First-principles data

According to r2SCAN+U, CoCuAgF6 [Pc, no. 7] has a calculated least direct gap of 0.80 eV.

At the r²SCAN level, IrLu2O6 [P312, no. 149] shows an energy of formation of -2.41 eV/atom.

According to r²SCAN, CuK4F6 [P-1, no. 2] (remark: the magnetic order is undecided) has a net moment of 0.09 μB/atom.

According to PBE, K3B6O10Cl [R3m] has an energy of formation of -2.38 eV/atom.

According to r2SCAN+rVV10, UNi3O6 [C2/m, no. 12] has a calculated band gap of 0.99 eV.

According to r²SCAN, BiZnO2Cl [P4mm] has a calculated band gap of 2.33 eV.

According to r2SCAN+U, WTaTiO6 [P1, no. 1] has a calculated least direct gap of 1.01 eV.

At the r²SCAN level, Sc2LaN3 [P-3m1, no. 164] shows a net moment of 0.00 μB/atom.

At the r²SCAN level, Mn6SrO12F [P1, no. 1] (remark: the magnetic order is undecided) shows a largest atomic moment of 3.11 μB, a magnetisation of 0.46 T and a lead of parallel spins over the best other order of -19.7 meV per magnetic atom.

At the G0W0 with the Bethe-Salpeter equation (from r2SCAN) level, GaRbBr4 [I4_1/a, no. 88] shows a calculated optical gap by G0W0 and the Bethe-Salpeter equation of 5.01 eV, an energy of the lowest direct exciton by G0W0 and the Bethe-Salpeter equation of 5.01 eV and a calculated binding energy of the exciton that the optical gap counts of 1.12 eV.

According to PBE, MgIn2Se4 [R-3m] has a density of 4.53 g/cm³, an energy above competing phases of -13 meV/atom and a cohesive energy of 3.13 eV/atom.

At the r²SCAN level, Zr2FeH5 [Cmcm] shows an energy of formation of -0.43 eV/atom.

At the r2SCAN+U level, MoO5P [Cc, no. 9] shows a density of 3.96 g/cm³ and an energy above competing phases of 6 meV/atom. When MoO5P (P4/n) is measured, the density is 4.06 g/cm³ (single crystal, directly measured density).

According to HSE06, BaTlBr3 [Pnma, no. 62] has a calculated band gap of 3.62 eV.

According to r²SCAN, CaCuO4B [Pmma, no. 51] has a volume of 11.4 Å³/atom.

According to r²SCAN, OsNiAs4 [P2/m, no. 10] has a volume of 16.7 Å³/atom.